Calculated properties

Compound	Space group	System	Method	Remark	Result
NbNiO4	C2/m, No. 12	(001) facet, 12.2 Å thick film	HSE06	doubtful: it includes the strain energy of another functional's geometry	surface energy γ -0.18 J m-2
SnRu5Ti4	P4/mmm, No. 123	(101) facet, 9.0 Å thick film	r2SCAN	-	electron work function 3.68 eV
Al2AuZr	Cmcm, No. 63	(001) facet, 13.4 Å thick film	r2SCAN	-	surface energy γ 1.72 J m-2
Cs3TaS2Se2	Fmm2	-	r2SCAN	-	B_0 15 GPa
PtCo2Fe	-	(100) film, roughly 7 Å in thickness, outermost Fe sites occupied by Mn	HISS	-	calculated E_gap 0.00 eV
Sb2SeTe2	P-1	sheet, 2 layers	HISS+SOC	-	CBM depth below vacuum 4.70 eV
Ta3Zr2Ge4	P2_1/c, No. 14	Nb substituting for Ta (Nb_Ta) (14-fold site), 1/12 substitution	PBEsol	-	DOS within ~0.4 eV of E_F 0.376 states/eV per atom
Sn2TiS2Te4	C2/m, No. 12	-	r²SCAN+D3(BJ)	-	mean atomic volume 28.0 Å3/atom
Cu3N	Pm-3m	Cd substituting for Cu, 1 in 24	vdW-DF-C09	doubtful: it includes the strain energy of another functional's geometry	energy of substitution 0.21 eV
Li4TeO5	P-1, No. 2	S substituting for O (S_O) (site 5 of 5), 1/20 substitution	PBEsol	doubtful: the cell isn't fully relaxed	energy of substitution 3.35 eV
AgScAs2	P4/nmm, No. 129	(101) facet, 10.7 Å thick film	PET-OMat-S (machine-learned potential)	-	surface energy γ 0.96 J m-2
Pt3SSe2Te3	Cm, No. 8	sheet, 2-layer	HSE06	doubtful	electron work function 5.60 eV
Cd5MgS2Se4	Cm, No. 8	-	PBEsol	-	CBM effective mass 0.10 m_0
Al3Fe4B2	P4/mmm, No. 123	-	HSE06	-	DOS within ~0.4 eV of E_F 0.165 states/eV per atom
W2B3	Imm2	-	PBEsol	-	B_0 343 GPa
TiZrHfN2	Cm, No. 8	-	PET-MAD-S 1.6 (machine-learned potential)	-	polycrystalline transverse sound velocity 3.713 km s⁻¹; elastic-constant Debye temperature T_D 517.5 K
Fe11Si5	Pm-3m, No. 221	Ag substituting for Si (Ag_Si) (site 1 of 3), 1/10 substitution	r2SCAN	doubtful: it includes the strain energy of another functional's geometry	energy of substitution 2.65 eV
chalcopyrite ZnSiAs2	I-42d	Nb substituting for Zn, 25% Nb	r2SCAN	-	lattice parameter a 5.648 Å; lattice constant c 11.04 Å; ⟨d_NN⟩ (dopant site, 4-fold coordination) 2.496 Å; relative change in volume per atom 2.594 %
AuLaSrGe	F-43m, No. 216	(110) facet, 7.9 Å thick film	HSE06	doubtful: it includes the strain energy of another functional's geometry	surface energy γ 0.69 J m-2
PtB	P-3m1, No. 164	(10-10) facet, 8.0 Å thick film	r2SCAN	-	DOS within ~0.2 eV of E_F 0.303 states/eV per atom
MoNb2Ta2P5	P-6m2, No. 187	Hf substituting for Ta (Hf_Ta), 1/6 substitution	PET-MAD-S 1.6 (machine-learned potential)	-	energy of substitution -0.61 eV
PtCaAs	P-6m2, No. 187	(11-20) facet, 8.4 Å thick film	SG4	-	electron work function 3.75 eV
Al2Rh3W	P4/mmm, No. 123	-	PBEsol	-	frequency of the lowest Γ-point optical mode (negative values denote imaginary frequencies) 107.0 cm⁻¹
Al6Cu2CoIr	P3m1, No. 156	Mn substituting for Ir (Mn_Ir), 1/4 substitution	SOGGA	doubtful: it includes the strain energy of another functional's geometry	energy of substitution 2.27 eV
LaSrBaO3	C2/c, No. 15	-	MACE-MPA-0 (machine-learned potential)	-	B_0 64 GPa
LiCsTeCl6	P312, No. 149	neutral interstitial Cs (Cs_i), supercell size: 27 atoms	LAK	-	calculated maximum bandgap in the neighbourhood of the Fermi energy 2.587 eV; calculated E_LUMO − E_HOMO 0.143 eV
Ga8ZnNi6	R-3, No. 148	-	r2SCAN	-	DOS within ~0.4 eV of E_F 0.315 states/eV per atom
K3Sb2	C2/c, No. 15	(110) facet, 19.3 Å thick film	vdW-DF-cx	-	DOS within ~0.2 eV of E_F 0.503 states/eV per atom
Cr3C	Pnma	(010) surface, 13.2 Å film	r2SCAN	-	average nearest-neighbour interatomic distance 2.003 Å; film thickness (nucleus to nucleus) 11.95 Å; shortest interatomic distance d_min 1.935 Å
InRuSc2	P4/mmm, No. 123	(110) facet, 4.6 Å thick film	AM05	-	DOS within ~0.2 eV of E_F 0.677 states/eV per atom
Al3NiLuLa2Ge2	Amm2, No. 38	-	r2SCAN	-	DOS within ~0.4 eV of E_F 0.434 states/eV per atom; mixing energy relative to Lu3NiAl3Ge2 and La3NiAl3Ge2 in the P-62m structure 3.423 meV per atom
V4InGaC2	P-6m2	(11-20) surface, 7.4 Å film	r²SCAN+rVV10	-	calculated E_gap 0.00 eV